{"formula": "orthorhombic tantalum vanadium carbide TaV3C", "sg": "#62", "xc": "r2SCAN", "single-crystal elastic constant C11 [GPa]": 443, "single-crystal elastic constant C12 [GPa]": 152, "single-crystal elastic constant C13 [GPa]": 148, "single-crystal elastic constant C22 [GPa]": 443, "single-crystal elastic constant C23 [GPa]": 156, "single-crystal elastic constant C33 [GPa]": 424}
{"formula": "tetragonal TiRu4Sn3 intermetallic", "sg": "#139", "xc": "r2SCAN", "single-crystal elastic constant C11 [GPa]": 332, "single-crystal elastic constant C12 [GPa]": 159, "single-crystal elastic constant C13 [GPa]": 136, "single-crystal elastic constant C33 [GPa]": 353, "single-crystal elastic constant C44 [GPa]": 82.8, "single-crystal elastic constant C66 [GPa]": 104}
{"formula": "monoclinic molybdenum oxide MoO3", "sg": "#7", "xc": "r2SCAN+rVV10", "remark": "elastically unstable", "single-crystal elastic constant C44 [GPa]": -12.5, "single-crystal elastic constant C55 [GPa]": 42.5, "single-crystal elastic constant C66 [GPa]": -45.6, "single-crystal elastic constant C15 [GPa]": -20.6, "single-crystal elastic constant C25 [GPa]": -30.1, "single-crystal elastic constant C35 [GPa]": -46.3}
{"formula": "cubic cobalt rhodium sulfide Co5RhS8", "sg": "#216", "xc": "r2SCAN", "single-crystal elastic constant C11 [GPa]": 189, "single-crystal elastic constant C12 [GPa]": 76.3, "single-crystal elastic constant C44 [GPa]": 59.3}